DFT results

Q: What does ωB97X-D3(BJ) give for gaseous Sn(hmds)⁺ (singlet, cation of: (bis(trimethylsilyl)amido)tin)?
A: The ZPE correction is 6.247 eV.

Task: estimate the ωB97X-D3(BJ) result for gaseous RhCl(CO)⁺ (doublet, cation of: carbonylchlororhodium).
Answer: ZPE correction 0.253 eV

Task: estimate the ωB97X-D3(BJ) result for gaseous SI2⁻ (doublet, anion of: sulfur diiodide).
Answer: ZPE correction 0.034 eV

Q: What does ωB97X-D3(BJ) give for gaseous SiF(NH2)2⁻ (singlet, anion of: diamidofluorosilicon)?
A: The ZPE correction is 1.448 eV, the lowest harmonic vibrational frequency is 88 cm^-1 and the ω_max (harmonic) is 3605 cm^-1.

Q: What does ωB97X-D3(BJ) give for gaseous ZnEt(iPr) (name: ethyl(isopropyl)zinc)?
A: The ZPE correction is 4.296 eV.

Q: What does ωB97X-D3(BJ) give for gaseous Zn(dmae)2 (name: bis(2-dimethylaminoethoxo)zinc)?
A: The ZPE correction is 7.929 eV.

Q: What does ωB97X-D3(BJ) give for gaseous GeMe3I⁻ (doublet, in loosely held pieces, anion of: iodotrimethylgermane)?
A: The ZPE correction is 2.988 eV.

Q: What does ωB97X-D3(BJ) give for gaseous GeH2(OH2)⁺ (doublet, cation of: aquadihydridogermanium)?
A: The ZPE correction is 1.070 eV, the lowest harmonic vibrational frequency is 172 cm^-1 and the ω_max (harmonic) is 3837 cm^-1.

Q: What does ωB97X-D3(BJ) give for gaseous c-C4F8⁺ (doublet, cation of: octafluorocyclobutane)?
A: The ZPE correction is 1.278 eV.

Task: estimate the ωB97X-D3(BJ) result for gaseous OsOF2⁺ (doublet, cation of: difluorooxoosmium).
Answer: ZPE correction 0.208 eV

Q: What does ωB97X-D3(BJ) give for gaseous SiH(NEt2)2⁻ (singlet, anion of: bis(diethylamido)hydridosilicon)?
A: The ZPE correction is 7.780 eV.

Task: estimate the ωB97X-D3(BJ) result for gaseous ZnMe(hmds)⁺ (doublet, cation of: (bis(trimethylsilyl)amido)(methyl)zinc).
Answer: ZPE correction 7.222 eV

Task: estimate the ωB97X-D3(BJ) result for gaseous TiCl2(OEt)⁻ (triplet, anion of: dichloro(ethoxo)titanium).
Answer: ZPE correction 1.945 eV

Task: estimate the ωB97X-D3(BJ) result for gaseous SiFCl2Br⁺ (doublet, cation of: bromodichlorofluorosilane).
Answer: ZPE correction 0.216 eV, lowest harmonic vibrational frequency 114 cm^-1 and ω_max (harmonic) 1024 cm^-1

Task: estimate the ωB97X-D3(BJ) result for gaseous TaEt (name: ethyltantalum).
Answer: ZPE correction 1.701 eV, lowest harmonic vibrational frequency 112 cm^-1 and ω_max (harmonic) 3125 cm^-1

Task: estimate the ωB97X-D3(BJ) result for gaseous NSi2H6⁻ (singlet, anion of: disilylaminyl radical).
Answer: ZPE correction 1.447 eV

Q: What does ωB97X-D3(BJ) give for gaseous GeMeEt⁺ (doublet, cation of: ethyl(methyl)germanium)?
A: The ZPE correction is 2.743 eV.

Q: What does ωB97X-D3(BJ) give for gaseous InOF⁻ (doublet, anion of: fluorooxoindium)?
A: The ZPE correction is 0.064 eV.

Q: What does ωB97X-D3(BJ) give for gaseous Mo(NtBu)F⁺ (triplet, cation of: (tert-butylimido)fluoromolybdenum)?
A: The ZPE correction is 3.514 eV.

Q: What does ωB97X-D3(BJ) give for gaseous TaCl3(OiPr)⁻ (singlet, anion of: trichloro(isopropoxo)tantalum)?
A: The ZPE correction is 2.770 eV.

Q: What does ωB97X-D3(BJ) give for gaseous TiCl(OEt)⁻ (doublet, anion of: chloro(ethoxo)titanium)?
A: The ZPE correction is 1.923 eV.

Task: estimate the ωB97X-D3(BJ) result for gaseous CuCp2⁺ (singlet, rearranged, cation of: bis(cyclopentadienyl)copper).
Answer: ZPE correction 4.649 eV

Task: estimate the ωB97X-D3(BJ) result for gaseous AlH(AsH3)⁻ (doublet, rearranged, anion of: (arsine)hydridoaluminium).
Answer: ZPE correction 0.741 eV, lowest harmonic vibrational frequency 152 cm^-1 and ω_max (harmonic) 2207 cm^-1

Task: estimate the ωB97X-D3(BJ) result for gaseous GaMe2Et⁻ (doublet, anion of: ethyldimethylgallium) (remark: the ion is at best metastable).
Answer: ZPE correction 3.646 eV

Task: estimate the ωB97X-D3(BJ) result for gaseous MgH2⁻ (doublet, anion of: magnesium dihydride) (remark: the ion is at best metastable).
Answer: ZPE correction 0.199 eV

Q: What does ωB97X-D3(BJ) give for gaseous Zr(NEtMe)3⁻ (singlet, anion of: tris(ethylmethylamido)zirconium) (remark: more diffuse functions might bind the anion more)?
A: The ZPE correction is 8.936 eV.

Q: What does ωB97X-D3(BJ) give for gaseous TeH(NMe2) (name: (dimethylamido)hydridotellurium)?
A: The ZPE correction is 2.434 eV.

Q: What does ωB97X-D3(BJ) give for gaseous MoFCl3⁺ (doublet, cation of: trichlorofluoromolybdenum)?
A: The ZPE correction is 0.184 eV, the lowest harmonic vibrational frequency is 94 cm^-1 and the ω_max (harmonic) is 796 cm^-1.

Q: What does ωB97X-D3(BJ) give for gaseous Ni(PF3)4⁻ (doublet, anion of: tetrakis(trifluorophosphine)nickel)?
A: The ZPE correction is 1.082 eV.

Task: estimate the ωB97X-D3(BJ) result for gaseous SiMe3(NC4H8)⁺ (doublet, cation of: trimethyl(pyrrolidino)silane).
Answer: ZPE correction 6.293 eV

Task: estimate the ωB97X-D3(BJ) result for gaseous ZrCpMe2⁺ (singlet, cation of: (cyclopentadienyl)dimethylzirconium).
Answer: ZPE correction 4.191 eV

Q: What does ωB97X-D3(BJ) give for gaseous CrS (name: chromium monosulfide)?
A: The ZPE correction is 0.024 eV and the harmonic frequency ω_e is 384 cm^-1.